DFT results

PBEsol on HSE06 geometries gives the point defect Mo_Ga in wurtzite gallium nitride [P6_3mc] (charge +1, spin 1, about C3v symmetry, nucleus: Ga with 4 N at 1.94 to 1.98 Å, 3.27 Å from the atom with the most spin, mean of 3 alike) a ⁶⁹Ga quadrupolar coupling constant CQ of 10.8 MHz and a Voronoi atomic spin population ρ of 0.015 electrons.

r2SCAN-D4//ωB97X-D3(BJ) gives the metathesis reaction In(C2H5)2Cl + Zn(C2H5)2 → In(C2H5)3 + Zn(C2H5)Cl in the gas phase (remark: not checked against measurements) a ΔrH(298 K) of 10.0 kJ mol⁻¹.

HSE06 hybrid DFT gives a nearest-neighbor Mg_Hf–H_i pair in o-hafnium oxide [Pca2_1] (charge 0, spin 1/2, about C1 symmetry, nucleus: Hf with 7 O at 2.02 to 2.24 Å, 2.24 Å from the atom with the most spin) (remark: this charge is never the stable one; the electron may be partly the host's own; the isotropic part lacks core polarization) a Hf-177 isotropic HFCC of -16.1 MHz and a ¹⁷⁷Hf anisotropic hyperfine parameter b (A∥ = a + 2b) of 0.34 MHz.

PBEsol ΔSCF on HSE06 geometries gives a Zr atom (bonded to 7 O at 2.10 to 2.35 Å; 3.8 Å from the defect's centre; 1.3 Å into the orthorhombic Hf0.5Zr0.5O2 from the interface) at an O vacancy with added N (charge +5; 1.4 Å into the amorphous SiO2 from the interface) in a stack of orthorhombic Hf0.5Zr0.5O2(100) on amorphous SiO2 (remark: atoms' shifts narrowly missed their lab check; one small model of the interface; the alloy is an ordered stand-in; includes a wider rearrangement of the stack; atoms move off their sites; a final state kept from drawing electrons into an empty level) a XPS binding-energy shift of Zr 3d from the same atom's defect-free value of 1.61 eV, an initial-state term of ΔEB(Zr 3d) relative to the same atom in the defect-free model of 1.73 eV and a Zr 3d chemical shift due to final-state effects, relative to the same atom in the defect-free system of -0.12 eV.

r2SCAN+rVV10//rev-vdW-DF2 predicts that the reaction Ru(CO)5* → Ru(CO)4* + CO* on Al-terminated RuAl(100) precovered with 6.2 CH3 per nm² (1.61 nm² cell) (remark: the same calculation in rev-vdW-DF2 missed its lab check on clean surfaces' barriers) has an activation energy (Ea) relative to the adsorbed reactant state of 0.93 eV, a TS energy vs. gas-phase reactant of -0.14 eV and a transition-state energy relative to that on the clean surface, both referenced to the gas phase of 1.66 eV.

r2SCAN+rVV10 predicts that a free-standing rutile (P42/mnm) GeO2(110) slab with 4 cation layers (double-sided adsorption, 4 HF per side per (2×1) cell of 36 Å²) (remark: not checked against measurements) has an average bond length d_avg of F at the surface (cation coordination number 1) of 1.81 Å, a mean q_Bader of surface F bound to 1 cation of -0.74 e, a mean q_Bader of FH at the surface (cation coordination number 0) of -0.01 e, a mean cation–O bond length for 3-coordinate O at the surface of 1.89 Å, a mean net Bader charge of surface O coordinated to 3 metal atoms of -1.29 e and an average M–OH bond length for surface OH coordinated to 2 cations of 1.89 Å.

PBE0-D3(BJ) on r2SCAN+rVV10 geometries gives one triplet O2 molecule in a-ZrSiO4 (at one cell's bottleneck, in a ring of 3 Zr, 2 Si and 5 O atoms, centred 1.95 Å from the nearest atom of the undisturbed glass, closest contact O to O 2.35 Å) (remark: not checked against measurements; a learned potential made the glass; bonds of the glass change; the search can miss sites where the gas takes an electron or reacts) an energy barrier for permeation from the gas phase to the highest saddle point on the most favourable path through the glass of 1.91 eV and a migration energy Em (deepest site to the peak of the lowest-barrier path across the glass) of 1.72 eV.

RPBE on rescaled r2SCAN geometries predicts that the point defect Br_i in cubic copper [Fm-3m] (another low-energy configuration, Br with 7 neighboring Cu, 1.57 Å from the closest Cu site of the perfect crystal) (remark: not checked against measurements; the small cell strains the interstitial, raising its energy) has a site energy relative to the r2SCAN minimum, Br surrounded by 6 Cu with displaced host Cu, ZPE-uncorrected of 0.06 eV.

r2SCAN meta-GGA gives a Zn atom (bonded to 5 O; to 4 O without the defect; 2.51 Å from the defect) at interstitial H (charge -1; as a hydroxyl; nearest metals Zn at 2.4 Å, Zn at 2.5 Å, Ga at 2.9 Å, Ga at 3.2 Å and In at 3.3 Å) in a-In–Ga–Zn–O with cation ratio In:Ga:Zn = 3:1:2 (remark: not checked against measurements; a learned potential made the glass; it may ionize in a larger cell; metals trap two of the electrons, and in HSE06 such forms are almost never as stable as charge +1; includes a lasting rearrangement of the glass; without the cell's charged background, about 0.2 eV higher per unit of positive charge; with the core hole its sign may differ) an initial-state chemical shift of the Zn 1s binding energy from its mean in the defect-free film of -0.41 eV and an initial-state Zn 1s core-level binding energy shift relative to the same atom in the defect-free structure of -0.56 eV.

ωB97X-D3(BJ) gives the product complex of the gas-phase protolysis WOF3I + HI → WOF2I2 + HF (singlet) a scissile W–F bond distance of 2.53 Å, a MBO(W–F) for the bond broken during the reaction of 0.19, a scissile H–I bond distance of 2.60 Å, a MBO(H–I) for the bond broken during the reaction of 0.07, a d(W–I) for the bond formed by the reaction of 2.69 Å and a W-I Mayer bond order (bond formed by the reaction) of 0.89.

r2SCAN ΔSCF predicts that amorphous In-Ga oxide (In:Ga = 1:5) (defect-free) (remark: such values missed their lab check; a learned potential made the glass) has a Δ⟨BE(O 1s) − BE(Ga 2p)⟩ vs. crystalline β-Ga2O3, average over 8 quenched samples of -0.15 eV, a minimum over 8 quenched samples of the shift in mean BE(O 1s) − BE(Ga 2p) from crystalline β-Ga2O3 of -0.18 eV, a change in the mean O 1s − Ga 2p binding-energy difference relative to crystalline β-Ga2O3, highest of 8 quenched samples of -0.10 eV, a spread (1 SD) of the change in the mean O 1s − Ga 2p core-level binding energy separation among 8 quenched structures of 0.03 eV, a Δ(mean ΔBE O 1s − In 3d) vs crystalline In2O3, mean of 8 quenched samples of 0.28 eV and a ΔΔE_B(O 1s − In 3d), atom-averaged, relative to crystalline In2O3, lowest of 8 quenched samples of 0.11 eV.

HSE06-D3(BJ)//r2SCAN+rVV10 gives the reaction La-O-H* + Zr(NMe2)4 → La-O-Zr(NMe2)3* + HNMe2 (next cycle's ligand exchange; following O-H* + LaCp3 → O-La(C5H5)2* + CpH and then O-La(C5H5)2* + H2O → O-La(C5H5)(OH)* + CpH and then O-La(C5H5)(OH)* + H2O → O-La(OH)2* + CpH; the grafted La is bonded to two O and two OH of the surface) on (101)-oriented alpha-cristobalite SiO2 with a silanol number of 4.9 OH/nm2 (all single silanols) (1.63 nm² supercell) (remark: r2SCAN+rVV10 missed its lab check on barriers; a barrierless path may exist; a lower path may exist; other bonds change too; the starting surface has a lower form) a barrier height ΔE‡ referenced to the adsorbed reactant state of 0.92 eV.

one-shot HSE06 on r2SCAN+rVV10 orbitals and geometries predicts that an unsupported (010) nanosheet comprising 6 cationic layers of orthorhombic Pca21-HfO2 (polar axis c, 2×1 cell, bare, doped with 2 La for Hf and 1 O vacancy per 53 Å² cell, dopants in the outermost cation layer at the face with the higher vacuum level before doping) (remark: not checked against measurements; includes a lasting rearrangement of the host; the k-mesh can miss a band edge) has an IE at the face with the higher vacuum level in the undoped film of 6.55 eV, an ionisation energy at the face with the lower vacuum level before doping of 8.89 eV, an EA, face with the higher undoped vacuum level of 1.40 eV, an electron affinity at the face with the lower pre-doping vacuum level of 3.74 eV and a calculated band gap (counting any surface states) of 5.15 eV.

HSE06-D3(BJ)//r2SCAN+rVV10 predicts that the etch step (*Si)2(*SiI)SiI + H2O(g) + H2O(g) → (*Si)2(*SiI)Si(OH) + HI(g) + H2O(g) (H2O replacing I, with a second H2O as the proton's relay) on Si(100)-(2×1), with one I on each dimer atom (1.18 nm² cell) (remark: includes the strain of a crowded layer; its k-points omit Γ, so the gap may be too wide) has a calculated electronic gap of the starting thin slab model, counting surface states of 1.85 eV, a slab HOMO energy vs. vacuum before the reaction step of -5.86 eV, a vacuum-aligned LUMO level of the starting slab of -4.02 eV, a calculated energy gap Eg of the thin slab with its surface states at the transition state of 1.76 eV, a calculated thin-slab band gap including surface states after the reaction step and removal of any gaseous product of 1.81 eV and a top of the slab's occupied states relative to vacuum at the end of the step, with any evolved gas removed of -5.80 eV.

r2SCAN+rVV10//rev-vdW-DF2 predicts that Al(CH3)Cl2 on the (001) face of Al/Cu-terminated η2-CuAl in the b < c < a setting (remark: the same calculation in rev-vdW-DF2 missed its lab check on binding energies) has a harmonic-oscillator adsorption free energy at 10 Pa, 200 °C of -0.90 eV, a harmonic-oscillator adsorption free energy at 10 Pa, 300 °C of -0.63 eV and a harmonic-oscillator adsorption free energy at 10 Pa, 400 °C of -0.37 eV.

r2SCAN on r2SCAN+rVV10 geometries gives the reaction Sr-O + H2 → Sr-H + H-O of one molecule with one Sr-O bond in a-SrTiO3 (via the lowest-energy TS located among the bonds studied) (remark: barely checked against measurements; a learned potential made the glass; probably about 0.2 eV too low, to judge by coupled cluster on molecules; the search is unsure in glasses with a metal; reducing the cations instead may be far more favourable; the attacked bond doesn't fully break; includes the molecule's move from another atom, where it may react more easily) a reaction barrier measured from the molecule's most stable state beside the bond of 0.25 eV.